{"compound": "N3NbTi2(100)", "space_group": "No. 12", "system": "6.5 Å thick", "method": "SevenNet-0 (machine-learned potential)", "surface energy per unit area [J m⁻²]": 0.92}
{"compound": "Co2MoSi2V(100)", "space_group": "No. 31", "system": "3.5 Å thick", "method": "PBEsol", "surface energy per unit area [J m⁻²]": 2.95}
{"compound": "PdPtSi(010)", "space_group": "No. 12", "system": "3.9 Å thick", "method": "PBEsol", "surface energy per unit area [J m⁻²]": 1.63}
{"compound": "delafossite PdCoO2", "space_group": "R-3m", "system": "(11-20) surface, 5.6 Å film", "method": "PBEsol", "surface energy per unit area [J m⁻²]": 1.73}
{"compound": "eta-AuSn4(001)", "space_group": "No. 68", "system": "6.5 Å thick", "method": "PBEsol", "surface energy per unit area [J m⁻²]": 0.58}
{"compound": "gallium arsenide (GaAs)", "system": "(110)-oriented surface, 12.2 Å thick", "method": "PBEsol", "remark": "doubtful: it includes the strain energy of another functional's geometry", "surface energy per unit area [J m⁻²]": 0.73, "measured": "surface energy = 0.87 J/m² ((110) face, fracture energy, fracture experiments)"}
{"compound": "Cu2LaSn2(100)", "space_group": "No. 129", "system": "4.5 Å thick", "method": "PBE", "surface energy per unit area [J m⁻²]": 0.84}
{"compound": "MnP-type NiSi", "space_group": "Pnma", "system": "(100) surface, 5.1 Å film", "method": "PBEsol", "surface energy per unit area [J m⁻²]": 2.40}